Computed values

## CuY2PSe2 (I-4m2)
DFT (PBEsol) results
average electron effective mass: 1.10 m0

## HfZrSnO6 (I4mm)
DFT (r2SCAN) results
average electron effective mass: 0.34 m0